Calculated properties

[learned potential, on a structure that it relaxed and DFT didn't] triiron silicide(101̄0) surface in #194, slab: large: COOH adsorption energy from a machine learning potential (structure relaxed with that potential, not DFT) = -0.65 eV, HCOO adsorption energy from a machine learning potential (structure relaxed with that potential, not DFT) = -1.46 eV, E_ads(COOH) − E_ads(HCOO) (MLIP energies, MLIP-relaxed geometry, no DFT relaxation) = 0.81 eV
[learned potential, on a structure that it relaxed and DFT didn't] Ni₈AuSn₄Te₈(0001) surface in #194: COOH adsorption energy from a machine learning potential (structure relaxed with that potential, not DFT) = -0.21 eV, HCOO adsorption energy from a machine learning potential (structure relaxed with that potential, not DFT) = -0.20 eV, E_ads(COOH) − E_ads(HCOO) (MLIP energies, MLIP-relaxed geometry, no DFT relaxation) = -0.02 eV
[learned potential, on a structure that it relaxed and DFT didn't] CoNiGeAs(101) surface in #31: COOH adsorption energy from a machine learning potential (structure relaxed with that potential, not DFT) = -0.46 eV, HCOO adsorption energy from a machine learning potential (structure relaxed with that potential, not DFT) = -1.21 eV, E_ads(COOH) − E_ads(HCOO) (MLIP energies, MLIP-relaxed geometry, no DFT relaxation) = 0.75 eV
[learned potential, on a structure that it relaxed and DFT didn't] Co5GeB2 in I4/mcm, (001) surface, slab: large: COOH adsorption energy from a machine learning potential (structure relaxed with that potential, not DFT) = -0.80 eV, HCOO adsorption energy from a machine learning potential (structure relaxed with that potential, not DFT) = -1.16 eV, E_ads(COOH) − E_ads(HCOO) (MLIP energies, MLIP-relaxed geometry, no DFT relaxation) = 0.36 eV
[learned potential, on a structure that it relaxed and DFT didn't] Co₂AlGe₂(0001) surface in #164, slab: large: COOH adsorption energy from a machine learning potential (structure relaxed with that potential, not DFT) = -0.23 eV, HCOO adsorption energy from a machine learning potential (structure relaxed with that potential, not DFT) = -0.33 eV, E_ads(COOH) − E_ads(HCOO) (MLIP energies, MLIP-relaxed geometry, no DFT relaxation) = 0.10 eV